DFT results

Y2ScCu4Si4 in Immm by r2SCAN => absorptive part of the interband relative permittivity at 0.5 eV 36, absorptive part of the interband relative permittivity at 0.75 eV 19, absorptive part of the interband relative permittivity at 1 eV 17, absorptive part of the interband relative permittivity at 1.25 eV 16, absorptive part of the interband relative permittivity at 1.5 eV 21, absorptive part of the interband relative permittivity at 2 eV 19
copper scandium selenide (Cu4ScSe4) in I-42m by r2SCAN => average volume per atom 20 Å^3/atom
Hf4C2N in C2/m by r2SCAN => electronic density of states N(EF) with SO coupling 0.31 per eV per atom, cohesion energy calculated with SO coupling 7.44 eV/atom
Cu2ScSb2O4Se2 in I4/mmm by r2SCAN+rVV10 => incompressibility 82 GPa
scandium hafnium tin carbide (Sc2Hf2Sn2C) in I4/mmm by r2SCAN => mean Sc Bader volume 12.9 Å³, mean Hf Bader volume 15.3 Å³, mean Sn Bader volume 38.4 Å³, mean C Bader volume 14.4 Å³
Ni6AsP in Amm2 by r2SCAN => average volume per atom 11 Å^3/atom
Ba2Ag(BO3)2 in C2/m by r2SCAN => calculated direct band gap 0.66 eV
SrCa2Ir intermetallic in Cmcm by r2SCAN => ħω_p (intraband, unscreened) 2.85 eV, minimum unscreened ħω_p over polarizations 2.66 eV, energy of the lowest-lying plasmon 6.14 eV, negative of the ratio of the real to the imaginary part of the permittivity at 633 nm 0.09, solar absorptivity of the opaque material 48 %, luminous transmittance of a 10 nm thick film 35 %
strontium palladium hydride (Sr2PdH6) in I4/mmm by r2SCAN (remark: metallic, and in good metals electrons carry most of the heat) => Pugh's ratio B/G 1.49, longitudinal speed of sound 4.92 km s⁻¹, transverse sound velocity 2.93 km s⁻¹, average speed of sound 3.24 km s⁻¹, Debye temperature θD 427 K, minimum lattice contribution to the thermal conductivity 1.2 W m⁻¹ K⁻¹
Ba5CmO6 in C2/m by r2SCAN => average volume per atom 20 Å^3/atom
Y5Fe2Zn intermetallic in I4/mcm by r2SCAN => net spin moment 0.0 μB per atom
CaPdGa2Al4 intermetallic in P4/mmm by r2SCAN => reflectivity (450 nm) 55 %, reflectivity (550 nm) 46 %, reflectivity (633 nm) 48 %, reflectivity (650 nm) 48 %